Computed values

[PBE] orthorhombic PdPBr (space group P2_12_12_1): formation energy = -0.2 eV per atom
[WC] CaF2-type cobalt disilicide(111) surface, 6.1 Å film: computed band gap = 0.0 eV
[rigid-ion Morse (force field)] cubic ordered Ba0.5Ca0.5ZrO3 (space group Fm-3m): shear modulus (Hill average) = 102.1 GPa, Young's modulus (Hill average) = 258.2 GPa, highest zone-centre vibration of the computed cell = 977.1 cm⁻¹, Poisson's ratio (Hill average) = 0.264, longitudinal speed of sound in a polycrystal = 7.793 km/s, transverse speed of sound in a polycrystal = 4.410 km/s
[r2SCAN] Ba2SrCdGe4Si (space group Cm): computed band gap = 0.0 eV